First-principles data

HCOOH* → HCO* + OH* on CO/Mo(321) (CO precoverage = 9.0 nm⁻²), A = 1.11 nm² by optB88-vdW//rev-vdW-DF2 (remark: the same calculation in rev-vdW-DF2 missed its lab check on clean surfaces' barriers; the surface itself rearranges; the layer has a lower arrangement that the search missed; the barrier may be too high, as the path starts above the reactants' lowest state; the layer rearranges into a higher form than its reference, and a lower one may exist; the search may have missed a lower arrangement of the layer) -> activation barrier from the adsorbed reactant 0.23 eV
N(CH3)3* → CH3N(CH2)CH3* + H* on the Al-terminated NiAl(100) surface by optB88-vdW//rev-vdW-DF2 (remark: the same calculation in rev-vdW-DF2 missed its lab check) -> activation barrier from the adsorbed reactant 1.17 eV, energy of the transition state relative to the gas-phase reactant -0.08 eV
reaction Ir(C2H4)2(Cp)* → Ir(C2H4)2* + (Cp)* on Ir(211) precovered with 7.7 CO per nm², A = 1.82 nm² by RPBE//rev-vdW-DF2 (remark: the barrier may be too high, as the path starts above the reactants' lowest state; DFT didn't follow the whole path; the reactant is unbound in this method, so this means little) -> activation barrier from the adsorbed reactant 3.71 eV
reaction Zn(C2H5)2* → Zn(C2H5)* + C2H5* on Ru(0001) precovered with 3.1 Me-amd per nm², 1.59 nm² cell, Me-amd: N,N'-dimethylacetamidinate by optB88-vdW//rev-vdW-DF2 (remark: the same calculation in rev-vdW-DF2 missed its lab check on clean surfaces' barriers) -> activation barrier from the adsorbed reactant 0.11 eV